Sr4As2O (I4/mmm); phonons at Γ and the response to a field (r²SCAN+rVV10); static permittivity, as AMSET was given it 31.0; polar phonon's effective energy 23 meV